Simulation summary

At the r²SCAN+U level, V$_{2}$(SO$_{4}$)$_{3}$ (vanadium(III) sulphate) in C2/c, No. 15 (at a temperature of 300 K) shows a lattice thermal conductivity along the a axis within a single 100 nm grain of 1.9 W/m-K, a phonon thermal conductivity in the b direction inside one 100 nm grain of 1.6 W/m-K and a c-axis κ$_{ph}$ within one 100 nm crystallite of 2.3 W/m-K.
At the DFT-r2SCAN level, MgUB$_{2}$O$_{7}$ in Pbcm, No. 57 (at a temperature of 300 K) shows a lattice thermal conductivity along the a axis within a single 100 nm grain of 3.1 W/m-K.
At the DFT-r2SCAN level, SrCa(CO3)2 in Pmc21 (at 300 K) shows a lattice thermal conductivity along the a axis within a single 100 nm grain of 1.4 W/m-K, a phonon thermal conductivity in the b direction inside one 100 nm grain of 1.6 W/m-K and a c-axis κ$_{ph}$ within one 100 nm crystallite of 1.7 W/m-K.
According to DFT-r2SCAN, Sm$_{2}$Zn(SO$_{4}$)$_{2}$(TeO$_{3}$)$_{2}$ in P$\bar{1}$, No. 2 (at a temperature of 300 K) has a lattice thermal conductivity along the a axis within a single 100 nm grain of 2.1 W/m-K, a phonon thermal conductivity in the b direction inside one 100 nm grain of 1.4 W/m-K and a c-axis κ$_{ph}$ within one 100 nm crystallite of 1.5 W/m-K.
At the DFT-r2SCAN level, trigonal C6 Cd2 N6 Os1 in P-31m (at 300 K) shows a lattice thermal conductivity along the a axis within a single 100 nm grain of 1.8 W/m-K, a phonon thermal conductivity in the b direction inside one 100 nm grain of 1.8 W/m-K and a c-axis κ$_{ph}$ within one 100 nm crystallite of 2.3 W/m-K.
At the DFT-r2SCAN level, CsAlSiO4 in Pna21 (at 300 K) shows a lattice thermal conductivity along the a axis within a single 100 nm grain of 0.99 W/m-K, a phonon thermal conductivity in the b direction inside one 100 nm grain of 2.6 W/m-K and a c-axis κ$_{ph}$ within one 100 nm crystallite of 2.7 W/m-K.
According to r²SCAN+U, CaNiP4O12 in C2/c (at 300 K) has a lattice thermal conductivity along the a axis within a single 100 nm grain of 1.6 W/m-K, a phonon thermal conductivity in the b direction inside one 100 nm grain of 2.1 W/m-K and a c-axis κ$_{ph}$ within one 100 nm crystallite of 1.7 W/m-K.
At the DFT-r2SCAN level, AlNbO$_{4}$ (aluminium niobate) in I4$_{1}$md, No. 109 (at a temperature of 300 K) shows a lattice thermal conductivity along the a axis within a single 100 nm grain of 3.9 W/m-K, a phonon thermal conductivity in the b direction inside one 100 nm grain of 3.9 W/m-K and a c-axis κ$_{ph}$ within one 100 nm crystallite of 3.1 W/m-K.
According to DFT-r2SCAN, Ga2TiO5 in C2/c (at 300 K) has a lattice thermal conductivity along the a axis within a single 100 nm grain of 2.1 W/m-K, a phonon thermal conductivity in the b direction inside one 100 nm grain of 2.4 W/m-K and a c-axis κ$_{ph}$ within one 100 nm crystallite of 2.8 W/m-K.
At the DFT-r2SCAN level, CsVO$_{3}$ (caesium metavanadate) in Pbcm, No. 57 (at a temperature of 300 K) shows a lattice thermal conductivity along the a axis within a single 100 nm grain of 0.50 W/m-K, a phonon thermal conductivity in the b direction inside one 100 nm grain of 0.68 W/m-K and a c-axis κ$_{ph}$ within one 100 nm crystallite of 2.4 W/m-K.
At the DFT-r2SCAN level, CdThMo3O12 in P63/m (at 300 K) shows a lattice thermal conductivity along the a axis within a single 100 nm grain of 1.2 W/m-K, a phonon thermal conductivity in the b direction inside one 100 nm grain of 1.2 W/m-K and a c-axis κ$_{ph}$ within one 100 nm crystallite of 1.7 W/m-K.
At the DFT-r2SCAN level, NaLa$_{2}$(CO$_{3}$)$_{3}$F in P$\bar{6}$m2, No. 187 (at a temperature of 300 K) shows a c-axis κ$_{ph}$ within one 100 nm crystallite of 2.5 W/m-K.
At the DFT-r2SCAN level, BaMo$_{2}$O$_{5}$(SeO$_{3}$)$_{2}$ in Cmc2$_{1}$, No. 36 (at a temperature of 300 K) shows a lattice thermal conductivity along the a axis within a single 100 nm grain of 1.3 W/m-K, a phonon thermal conductivity in the b direction inside one 100 nm grain of 0.91 W/m-K and a c-axis κ$_{ph}$ within one 100 nm crystallite of 0.97 W/m-K.
According to r²SCAN+U, CoP2O6 in C2/c (at 300 K) has a lattice thermal conductivity along the a axis within a single 100 nm grain of 1.6 W/m-K, a phonon thermal conductivity in the b direction inside one 100 nm grain of 2.0 W/m-K and a c-axis κ$_{ph}$ within one 100 nm crystallite of 1.8 W/m-K.
According to DFT-r2SCAN, α-Cu2P2O7 in C2/c (at 300 K) has a lattice thermal conductivity along the a axis within a single 100 nm grain of 2.0 W/m-K, a phonon thermal conductivity in the b direction inside one 100 nm grain of 3.7 W/m-K and a c-axis κ$_{ph}$ within one 100 nm crystallite of 2.7 W/m-K.
According to DFT-r2SCAN, BaPd(PO$_{4}$)$_{2}$ in C2/m, No. 12 (at a temperature of 300 K) has a lattice thermal conductivity along the a axis within a single 100 nm grain of 1.9 W/m-K, a phonon thermal conductivity in the b direction inside one 100 nm grain of 3.5 W/m-K and a c-axis κ$_{ph}$ within one 100 nm crystallite of 1.4 W/m-K.
According to DFT-r2SCAN, trigonal AgCuMgF6 in No. 163 (at 300 K) has a lattice thermal conductivity along the a axis within a single 100 nm grain of 2.6 W/m-K, a phonon thermal conductivity in the b direction inside one 100 nm grain of 2.6 W/m-K and a c-axis κ$_{ph}$ within one 100 nm crystallite of 1.4 W/m-K.
According to DFT-r2SCAN, Na$_{3}$Sc(BO$_{3}$)$_{2}$ in P2$_{1}$/c, No. 14 (at a temperature of 300 K) has a c-axis κ$_{ph}$ within one 100 nm crystallite of 1.1 W/m-K.